First-principles data

(110)-oriented TiVFeCo surface (F-43m), 6.1-Å-thick slab / r2SCAN (remark: doubtful) / average nearest-neighbor distance ⟨dNN⟩: 2.459 Å / extent of the slab's atomic coordinates along the surface normal: 4.361 Å / minimum nearest-neighbour distance: 2.402 Å